Relaxed structures from a DFT study of the reaction SiH3CH3* → CH3* + SiH3* on Si-terminated IrSi(011) (axes b < a < c) precovered with 2.5 CH2CHCH2 per nm²

They can include metastable forms and reference structures, such as a clean host or a free molecule. Learned potentials proposed many of the starting structures, and made any amorphous part.

A slab (C12H20Ir48Si48), relaxed in rev-vdW-DF2 with the first 48 atoms held:
128
Lattice="13.176 0 0 -5.5698 11.9409 0 0 0 27.5" pbc="T T F"
Si 6.923 2.416 6
Si -0.296 2.818 6
Si 2.237 5.401 6
Si 8.194 5.803 6
Si -2.449 8.386 6
Si 3.507 8.788 6
Si 6.04 11.371 6
Si -1.179 11.774 6
Ir 0.398 0.6 6.788
Ir 4.62 2.107 6.788
Ir 8.888 3.585 6.788
Ir -0.066 5.092 6.788
Ir 4.201 6.571 6.788
Ir 8.423 8.078 6.788
Ir -0.485 9.556 6.788
Ir 3.737 11.063 6.788
Ir 6.696 0.194 7.05
Ir 10.963 1.672 7.05
Ir 2.009 3.179 7.05
Ir 6.277 4.657 7.05
Ir -2.677 6.164 7.05
Ir 1.59 7.643 7.05
Ir 5.812 9.15 7.05
Ir -3.096 10.628 7.05
Si 2.703 0.961 7.837
Si 8.66 1.364 7.837
Si 11.193 3.947 7.837
Si 3.973 4.349 7.837
Si 6.506 6.932 7.837
Si -0.713 7.334 7.837
Si 1.82 9.917 7.837
Si 7.777 10.319 7.837
Si 12.434 0.724 8.916
Si 5.215 1.126 8.916
Si 7.747 3.709 8.916
Si 0.528 4.111 8.916
Si 3.061 6.694 8.916
Si 9.018 7.096 8.916
Si -1.625 9.68 8.916
Si 4.331 10.082 8.916
Ir 10.131 0.415 9.704
Ir 1.222 1.894 9.704
Ir 5.444 3.401 9.704
Ir 9.712 4.879 9.704
Ir 0.758 6.386 9.704
Ir 5.025 7.864 9.704
Ir -3.929 9.371 9.704
Ir 0.339 10.849 9.704
Ir 7.505 1.495 9.884
Ir -1.376 2.96 9.925
Ir 2.823 4.482 9.925
Ir 7.113 5.941 9.884
Ir -1.868 7.465 9.884
Ir 2.427 8.931 9.925
Ir 6.626 10.452 9.925
Ir -2.26 11.912 9.884
Si 3.491 2.269 10.701
Si 9.512 2.63 10.701
Si -1.198 5.267 10.673
Si 4.839 5.619 10.673
Si 7.293 8.239 10.701
Si 0.139 8.6 10.701
Si 2.605 11.238 10.673
Si -4.535 11.589 10.673
Si 0.105 2.025 11.89
Si 6.036 2.404 11.897
Si 8.558 4.994 11.897
Si 1.348 5.429 11.89
Si 3.908 7.995 11.889
Si -3.337 8.374 11.897
Si -0.814 10.964 11.897
Si 5.151 11.4 11.889
Ir 6.776 0.18 12.488
Ir 6.23 4.724 12.488
Ir -2.597 6.151 12.487
Ir -3.143 10.694 12.485
Ir 10.958 1.747 12.577
Ir 2.079 3.206 12.577
Ir -0.58 4.228 12.643
Ir 3.635 5.74 12.644
Ir 1.585 7.718 12.578
Ir 5.882 9.177 12.578
Ir 3.223 10.198 12.644
Ir 7.438 11.71 12.643
Ir 4.109 1.226 12.671
Ir 8.305 2.749 12.672
Ir 7.911 7.196 12.672
Ir -1.068 8.719 12.671
Si 1.821 0.888 13.55
Si 10.262 3.959 13.55
Si 8.182 9.481 13.549
Si 0.888 9.93 13.55
Si 8.968 0.533 13.551
Si 4.378 3.51 13.55
Si -0.405 6.504 13.551
Si 5.623 6.86 13.551
C 10.874 1.768 14.819
C 2.133 3.137 14.819
C 1.5 7.739 14.82
C 5.937 9.109 14.82
H 11.872 1.405 15.096
H 1.38 3.885 15.095
H 2.499 7.38 15.097
H 5.187 9.86 15.097
C 9.773 0.791 15.25
C 1.716 1.725 15.25
C 0.402 6.759 15.25
C 10.65 3.222 15.262
C 3.545 3.552 15.262
C 5.517 7.698 15.25
C 1.271 9.194 15.263
C 7.351 9.521 15.262
H 0.683 1.704 15.631
H 0.826 5.812 15.621
H 4.482 7.68 15.627
H 4.625 11.785 15.626
H -1.603 3.678 15.658
H 3.565 4.583 15.655
H 2.192 9.65 15.665
H 7.373 10.55 15.659
H 9.098 1.199 16.019
H 2.376 1.285 16.014
H 3.979 2.877 16.017
H 9.852 3.329 16.014
H -0.272 7.162 16.023
H 6.173 7.259 16.019
H 7.785 8.842 16.013
H 0.469 9.298 16.011
